Simulation summary

* non-crystalline In–Ga–Zn oxide with [In]:[Ga]:[Zn] = 3:2:1, In atom (bonded to 5 O at 2.06 to 2.23 Å), undefected host, quenched structure no. 7: r²SCAN (remark: such values missed their lab check, which had only other elements; a learned potential made the glass) nuclear quadrupole interaction constant C_Q(¹¹⁵In) -114 MHz, η (EFG) 0.83
* non-crystalline In–Ga–Zn oxide with [In]:[Ga]:[Zn] = 10:1:1, In atom (bonded to 5 O; 2.87 Å from the defect) at an O vacancy holding two H (charge +2; as one H on metal and a hydroxyl; the missing O was bonded to 2 In and 1 Ga; nearest metals Ga at 1.8 Å, In at 2.0 Å, In at 2.3 Å, In at 3.2 Å and In at 3.5 Å): LAK on r2SCAN geometries (remark: such values missed their lab check, which had only other elements; a learned potential made the glass) nuclear quadrupole interaction constant C_Q(¹¹⁵In) -253 MHz
* amorphous form of In2O3, In atom (bonded to 5 O at 2.07 to 2.28 Å), undefected host, quenched structure no. 6: r²SCAN (remark: such values missed their lab check, which had only other elements; a learned potential made the glass) nuclear quadrupole interaction constant C_Q(¹¹⁵In) -191 MHz, η (EFG) 0.44
* amorphous In-Zn oxide (In:Zn = 2:1), In atom (bonded to 4 O; 3.05 Å from the defect) at an O vacancy holding two H (charge +2; as one H on metal and a hydroxyl; the missing O was bonded to 4 In; nearest metals In at 1.9 Å, In at 2.0 Å, In at 2.4 Å, In at 2.6 Å and In at 3.3 Å): r²SCAN (remark: such values missed their lab check, which had only other elements; a learned potential made the glass; includes a lasting rearrangement of the glass) nuclear quadrupole interaction constant C_Q(¹¹⁵In) -333 MHz, η (EFG) 0.43
* amorphous In-Ga mixed oxide with a molar In-to-Ga ratio of 2:1, In atom (bonded to 6 O; 2.82 Å from the defect) at interstitial H (charge +1; as a hydroxyl; nearest metals In at 2.5 Å, In at 2.7 Å, In at 2.7 Å, In at 2.8 Å and In at 2.9 Å): r²SCAN (remark: such values missed their lab check, which had only other elements; a learned potential made the glass) nuclear quadrupole interaction constant C_Q(¹¹⁵In) 202 MHz, η (EFG) 0.09
* amorphous In-Zn mixed oxide with a molar In-to-Zn ratio of 5:1, In atom (bonded to 6 O at 2.07 to 2.33 Å), undefected host, quenched structure no. 4: HSE06 on r2SCAN geometries (remark: such values missed their lab check, which had only other elements; a learned potential made the glass) nuclear quadrupole interaction constant C_Q(¹¹⁵In) -187 MHz
* amorphous In-Ga-Zn oxide (In:Ga:Zn = 2:3:1), In atom (bonded to 6 O at 2.10 to 2.47 Å), defect-free, quenched sample 3: HSE06 on r2SCAN geometries (remark: such values missed their lab check, which had only other elements; a learned potential made the glass; the sign means little, as η is near 1) nuclear quadrupole interaction constant C_Q(¹¹⁵In) -302 MHz
* amorphous In-Ga oxide (In:Ga = 3:1), In atom (bonded to 7 O; 3.89 Å from the defect) at interstitial H (charge -1; as H on metal; nearest metals Ga at 1.6 Å, Ga at 2.9 Å, In at 2.9 Å, In at 3.0 Å and Ga at 3.2 Å): LAK on r2SCAN geometries (remark: such values missed their lab check, which had only other elements; a learned potential made the glass; usually not the lowest form at this charge) nuclear quadrupole interaction constant C_Q(¹¹⁵In) -180 MHz